Calculated properties

pristine rhodium (111) substrate, surface Rh atom (bonded to 9 Rh, and to C of the adsorbate; 0.2 Å above the adsorbate-free surface's top heavy atom) beside intact adsorbed acetylacetone (enol), adsorbed at a surface density of 1.01 × 10¹⁴ per cm² / r²SCAN ΔSCF on r²SCAN+rVV10 geometries (remark: its lab check passed, but had no case like this) / Rh 3d5/2 core-level binding energy relative to EF (calibrated against one experimental peak) 306.85 eV / Rh 3d5/2 chemical shift referenced to the substrate's own Rh 3d5/2 line -0.37 eV / Rh 3d5/2 XPS shift due to initial-state effects, measured from the substrate's own peak -0.58 eV / relaxation contribution to the Rh 3d5/2 chemical shift with respect to the substrate peak 0.21 eV